Computed values

[DD-r²SCAN] alpha-Al₂O₃ (R3̄c, no. 167), substitutional C on the O site, total magnetization (μB): 1 for q = -1, 0 for q = -2, metastable minimum for q = -2: configuration coordinate displacement ΔQ for the -1/-2 transition = 1.31 amu^½ Å, max. atomic displacement, -1/-2 = 0.11 Å
[GGA-PBEsol] AlAs (F4̄3m, no. 216), pulled along [100] under a steady isostatic pressure of 8 GPa, otherwise free to deform, stress and strain zeroed after pressurization (remark: past the first instability in r2SCAN): σ_true (tension, ε = 22.5%) = 23.1 GPa, σ_true (tension, ε = 25%) = 24.9 GPa, σ_true (tension, ε = 27.5%) = 25.5 GPa, σ_true (tension, ε = 28.7%) = 25.4 GPa, σ_true (tension, ε = 30%) = 24.6 GPa
[BEEF-vdW on rev-vdW-DF2 geometries] bare tetragonal W2N(001), of the β-Mo2N type, ordered monolayer of the carboxylic acid C7H6O2 (R-COOH → RCOO* + ½ H2, R = phenyl), 3.64 molecules per nm², 2 per cell (remark: this kind of calculation missed its lab check; such changes were mostly too negative; a carboxylate has bent over, and binds through its carbon too; a ring has leant over, and binds through its carbons): overlayer-induced change in work function ΔW = -0.97 eV
[PBEsol (partly with r²SCAN force constants) + T-matrix and Boltzmann transport] wurtzite GaN (P63mc), La on Ga's site, charge +1, 1 unpaired electron, no free-carrier scattering, 1e20 defects/cm³, averaged over directions (remark: the same calculation in r2SCAN missed its lab check on dopants that give free carriers; the defect's scattering is probably a little low; leaves out scattering by the defect's spin or reorientation; rough, as its electronic state depends on the k-points; sensitive to a small gap between the defect's levels): relative lowering of the 300 K lattice thermal conductivity = 68 %, excess thermal resistivity at 300 K = 9.5 m K/kW
[optB88-vdW//rev-vdW-DF2] surface step N,N,N′,N′-tetramethylethylenediamine* → CH₃N(CH₂)CH₂CH₂N(CH₃)CH₃* + H* on Co/Si-terminated CoSi₂(110), tmeda: tetramethylethylenediamine (remark: the same calculation in rev-vdW-DF2 missed its lab check): activation energy from the adsorbed reactant = 1.03 eV, transition-state level on the energy profile, with the gas-phase reactant as zero = -0.58 eV
[binary-encounter-Bethe (BEB) theory on G0W0 levels//ωB97X-D3(BJ)] gaseous RhCl2, name: rhodium dichloride (remark: not checked against measurements): kiz (Maxwellian, Te = 2 eV) = 2.8e-16 m³/s, kiz (Maxwellian, Te = 3 eV) = 2.6e-15 m³/s, kiz (Maxwellian, Te = 5 eV) = 1.8e-14 m³/s, kiz (Maxwellian, Te = 10 eV) = 9.1e-14 m³/s
[r²SCAN] In-doped layered hexagonal Zn₀.₆₇Mg₀.₃₃O with charge-compensating cation vacancies (In on 4.17%, vacancies on 2.08% of cation sites), layers held flat, 0 GPa, Zn₂₉Mg₁₆In₂O₄₈ quasirandom supercell, single configuration (remark: not checked against measurements): a-axis lattice constant = 3.465 Å, c-axis lattice parameter = 4.355 Å
[RPBE//rev-vdW-DF2] reaction Ru(C6H6)(chd)(g) + Al(C2H5)3(g) → RuAl(s) + 2 C6H6(g) + 3 C2H4(g) + 5/2 H2(g), chd: 1,3-cyclohexadiene (remark: this method missed its lab check, putting depositions too far uphill): reaction energy (electronic) = -0.28 eV, Gibbs free energy change at 200 °C for gaseous reactants and products each at 1 bar = -4.34 eV, Gibbs free energy change at 300 °C for gaseous reactants and products each at 1 bar = -5.05 eV, Gibbs free energy change at 400 °C for gaseous reactants and products each at 1 bar = -5.75 eV
[ωB97M-V//r²SCAN+rVV10] hydroxylated monoclinic ZrO₂(001) with 7.5 bridging OH/nm², reaction O-H* + Ta(NMe2)5 → O-Ta(NMe2)4* + HNMe2 (first ligand exchange), 1.07 nm² simulation cell (remark: r2SCAN+rVV10 missed its lab check on barriers; crowded by its periodic images): activation barrier from the adsorbed state = 0.19 eV, ETS relative to separated reactants = -1.12 eV, reverse activation barrier measured from the adsorbed final state = 0.73 eV
[optB88-vdW//rev-vdW-DF2] decomposition CH₂C(C)CH* → CH₂CC* + CH* on CuAl(001) in its η2 phase (Al/Cu-terminated, axes b < c < a) (remark: not checked against measurements): ΔE of reaction with adsorbates at infinite separation = -0.14 eV
[PBE0-D3(BJ)//ωB97X-D3(BJ)] the gas-phase dissociation MgH(NiPr2) → MgH + NiPr2 (remark: not checked against measurements): energy required to break the bond at T = 0 K = 2.90 eV
[DD-PBE0 on HSE06 geometries] monoclinic HfO₂ (P2₁/c, no. 14), complex formed by substitutional La on the Hf site and substitutional Si on the Hf site, charge 0, spin 1/2, about C1 symmetry, nucleus: Hf with 7 O at 2.01 to 2.33 Å, 2.11 Å from the atom with the most spin (remark: a lower, rearranged state exists): net unpaired spin inside the atomic Voronoi polyhedron = -0.002 electrons
[rev-vdW-DF2] reaction Zr(CH3NCH2)(N(CH3)2)2(Cp)* → Zr(N(CH3)2)2(Cp)* + CH3NCH2* on Al-terminated D023-ZrAl3(110): transition-state Zr–N bond length for the bond being broken = 3.27 Å, ν_imag of the transition state (magnitude, slab frozen) = 37 cm-1, net Bader charge of the adsorbate at the transition state = -1.77 e, ZPE correction to the forward barrier = -0.04 eV
[HSE06+D3(BJ)//r²SCAN+rVV10] a 4-atom Sn cluster on monolayer 1T-SnS2, lowest form found, unreacted with the surface (remark: the same calculation in r2SCAN+rVV10 missed its lab check; the program warned about an electronic state): binding energy per atom relative to isolated adatoms (positive = bound) = 0.52 eV, Eb/n relative to isolated gas-phase atoms (positive = bound) = 2.81 eV, energy required to break up into separate 2- and 2-atom clusters on the surface = 1.54 eV
[rev-vdW-DF2] the reaction HCOOH* → COOH* + H* on Rh(111) precovered with 1.9 (Cp) per nm², 1.57 nm² cell (remark: this method missed its lab check on clean surfaces' barriers; the clean surface's cell may differ in width; the clean surface's value is doubtful): transition-state destabilisation relative to the clean surface, both energies referenced to the gas (positive = less stable) = 0.03 eV
[r²SCAN with HSE06 band edges] rhombohedral LaAlO₃ (R3̄c, no. 167), substitutional Ga on the Al site, μi = μi(pure element) for every species (remark: not checked against measurements): defect formation energy with EF halfway between the VBM and CBM = 3.37 eV, preferred defect charge q with the electron chemical potential at mid-gap = 0.00 e
[r²SCAN] defect complex of an oxygen vacancy and an added hydrogen atom near the a-Al₂O₃/a-SiO₂ heterointerface, distance from interface 1 into the amorphous Al₂O₃: 5.2 Å (remark: one site in one model; includes a wider rearrangement of the stack; its depth differs with its charge; not checked against measurements): H binding energy relative to interstitial H 2.1 Å into a-Al₂O₃, positive if bound, EF at the CBM of a-Al₂O₃ = -0.58 eV
[r²SCAN] α-CaF₂, complex formed by substitutional Cd on the Ca site and a Ca vacancy, at the lowest point of the migration energy curve (remark: a rival form or path lies close; not checked against measurements): P_min (q = -2, EF at VBM), lowest principal value of the elastic dipole tensor Pij (P > 0 for expansion) = 8.7 eV, median eigenvalue of Pij for q = -2 and EF = Ev (positive = lattice expansion) = 8.8 eV, maximum eigenvalue of the elastic dipole tensor Pij for q = -2 and EF = E_VBM (positive = expansive) = 8.8 eV
[r²SCAN+rVV10] Sb_n (n = 6) on O-precovered W(110) (½ ML O in threefold hollows, 2×1 periodicity), lowest-energy flat-lying configuration (remark: the flat form isn't level): shortest Sb-Sb distance in the cluster = 2.87 Å, closest contact with a surface O atom = 2.13 Å, net Bader charge of the cluster = 0.25 e, cluster-projected net spin moment, Hirshfeld scheme = 0.0 μ_B, adhesion energy relative to the free cluster frozen in its supported geometry (positive = bound) = 11.08 eV
[r²SCAN+rVV10] ferroelectric o-phase (Pca21) Hf₀.₅Zr₀.₅O₂ (001) layer between two grounded Ti-terminated TiC (111) contacts, 8 cation planes thick, ordered alloy, rock-salt TiC strained to fit the film, abrupt single-domain model, polarization counted from cubic fluorite, polarized from bottom to top, with one O moved from the film's outermost layer into the electrode at the top interface, one per 79 Å², neutral cell (remark: not checked against measurements; an electrode reconstructed; the defect may be spread over several sites; the film became distorted at an interface): relaxed vacancy–Zr nearest-neighbor distance = 1.98 Å, relaxed vacancy–O nearest-neighbor distance = 2.34 Å, relaxed vacancy–Hf nearest-neighbor distance = 2.24 Å, shortest O–Ti separation of the relocated O after relaxation = 2.05 Å, shortest O–C separation of the relocated O after relaxation = 2.99 Å
[rev-vdW-DF2] otherwise H-covered 4H-SiC(11-20), band of the Si-H stretch of SiH bonded to three C (the lower in wavenumber of 2 such; one mode per cell) beside the reacting site before the step SiH4(g) → SiH3* + H* (at two bonded surface atoms (bare Si and bare C)), 1.1 nm² cell: average length of the stretching bonds = 1.505 Å
[dielectric-dependent r²SCAN hybrid on r²SCAN geometries] Si (Fd3̄m, no. 227), Ag_i at the 90° Shockley partial, Burgers vector 1/6⟨112⟩, line along ⟨110⟩, glide plane (111), core structure: glide set, with the double-period reconstruction, one defect per 15.4 Å of line (remark: the same calculation in r2SCAN missed its lab check): dislocation binding energy of the defect with charge +1, positive if attractive = 1.01 eV
[harmonic transition-state theory on rev-vdW-DF2] elementary step HCOOH* → HCOO* + H* on CO-covered Ru(101̄5) with 8.9 preadsorbed CO per nm², periodic surface cell of 1.35 square nanometres (remark: this method missed its lab check on clean surfaces' barriers; the search may have missed a lower arrangement of the layer): log10(k_rev/s⁻¹) at 300 °C, per site at unit coverages = 4.6
[r²SCAN+rVV10] AlN(10-10), with one OH on each top Al and one H on each top N, surface O atom (bonded to H and Al, and to Ga of the adsorbate; donating an H bond to O; level with the adsorbate-free surface's top heavy atom) beside intact adsorbed GaMe3, coverage 1.08 per nm² (remark: the surface is metastable, as it has a lower form): interatomic distance between bonded O and H atoms = 0.99 Å, interatomic distance between bonded O and Al atoms = 1.76 Å, distance from surface O to the bonded Ga atom of the adsorbate = 2.10 Å, H···O hydrogen-bond length (as donor) = 1.77 Å
[DD-r²SCAN] GaAs, complex formed by substitutional Be on the Ga site and an As vacancy, total magnetization (μB): 0 for q = 0, 1 for q = -1, metastable minimum for q = 0 (remark: one charge is never the lowest (negative U); such values missed their lab check): vertical defect-to-conduction-band transition energy, initial charge -1 = 0.68 eV, vertical emission energy for radiative hole capture at charge state -1 = 0.67 eV
[GGA-PBEsol] amorphous SiO2 with 4.1 OH per nm², band of the symmetric C-H stretch of CH3 bonded to C (one mode per cell) at the reacting site before the step O-H* + O-Ru(EtCp)* → (O)2Ru* + EtCpH (earlier: Ru(EtCp)(dmpd) binds at O-H and loses dmpd as Hdmpd; dmpd = 2,4-dimethylpentadienyl), 1.5 nm² cell (remark: not checked against measurements; one small patch, and a learned potential made the glass; rough, from few k-points): integrated IR absorption intensity per cell, summed over both in-plane polarisations = 4.3 km/mol
[r²SCAN with a full core hole] amorphous InGaZnO4 (cooled at 270 K/ps), O atom (of a hydroxyl; neighbours In at 2.15 Å (which has 5 O), Zn at 2.30 Å (5 O), In at 2.42 Å (5 O); H at 0.974 Å; 0.97 Å from the defect) at interstitial H (charge +1; as a hydroxyl; nearest metals Zn at 2.6 Å, In at 2.6 Å, In at 2.7 Å, Zn at 2.9 Å and Ga at 3.2 Å), 1 eV broadening, energy scale calibrated to ZnO's measured peak (remark: not checked against measurements; a learned potential made the glass; includes a lasting rearrangement of the glass): absorption cross-section at the only O K-edge peak = 1.35 Mb
[r²SCAN+rVV10] TeO₂ (amorphous), reaction Te-O + NH3 → Te-NH2 + H-O of one molecule with one Te-O bond, lowest identified by screening such bonds (remark: this method missed its lab check on reaction energies; a learned potential made the glass): ΔE_rxn (vs. free molecule + empty glass, negative = favourable) = -0.10 eV
[r²SCAN with semicore states] a-Ga₂O₃, O atom (bonded to 3 Ga at 1.79 to 1.99 Å) (the lower in coupling of 2 such), defect-free, melt-quenched sample 6 (remark: such values missed their lab check; a learned potential made the glass): nuclear quadrupole coupling constant C_Q of ¹⁷O = 4.89 MHz
[GGA-PBEsol] Co (P63/mmc), cleavage on the (10-11) plane, cut between atomic planes 1.56 Å apart (remark: not checked against measurements): ideal work of separation to form two surfaces relaxed with (1×1) periodicity = 5.74 J m-2, unrelaxed work of separation (both surfaces combined) = 5.78 J m-2, ideal cleavage strength (rigid separation) = 38.9 GPa, opening displacement at peak traction = 0.56 Å, unrelaxed work of separation per bond broken = 0.57 eV
[r²SCAN on r²SCAN+rVV10 geometries] hydroxylated (0001) surface of hexagonal La₂O₃ with 10.0 OH groups per nm², C atom (in C7H11NZr; bonded to 3 H and N; one of 2 alike) of the adsorbed product of the step O-H* + O-Zr(C5H5)(NMe2)2* → (O)2Zr(C5H5)(NMe2)* + HNMe2 (earlier: ZrCp(NMe2)3 binds at O-H and loses NMe2 as HNMe2), surface concentration Γ = 0.83 nm⁻² (remark: one of several forms of this termination; the surface is metastable, as it has a lower form; the product may have lower forms): initial-state Bader charge of C (no core hole) = 0.33 e, full span of initial-state C 1s XPS shifts within the set of like atoms (highest − lowest) = 0.09 eV
[PBEsol on r²SCAN geometries] Ti5Si3 (P63/mcm), V migration by the interstitial mechanism (remark: not checked against measurements): migration energy along [001] = 0.40 eV, migration energy for three-dimensional diffusion = 2.20 eV, highest saddle-point energy along the V diffusion path relative to bulk V = 2.77 eV